Calculated properties

| Formula | Case | Theory | Remark | Isotropic ¹⁷⁷Hf hyperfine coupling a [MHz] | Axial ¹⁷⁷Hf hyperfine coupling b (A∥ = a + 2b) [MHz] |
|---|---|---|---|---|---|
| m-HfO2 | Ba on the Hf site complexed with S on the O site, charge -1, spin 1/2, on the O site with 3 Hf at a mean 2.08 Å, about C1 symmetry, nucleus: Hf with 7 O at 2.05 to 2.29 Å, 3.39 Å from the atom with the most spin | PBEsol on HSE06 geometries | this charge is never the stable one; the isotropic part lacks core polarization | -7.99 | -0.28 |